| Formula | Functional | Result |
|---|---|---|
| SiB$_3$(010)/Cu$_2$O(110) interface | r2SCAN+rVV10 | shortest interfacial contact distance 1.68 Å |
| Ta(100)/SrO(100) interface | r2SCAN+rVV10 | shortest interfacial contact distance 2.19 Å; dipole-induced potential shift at the interface 3.52 eV |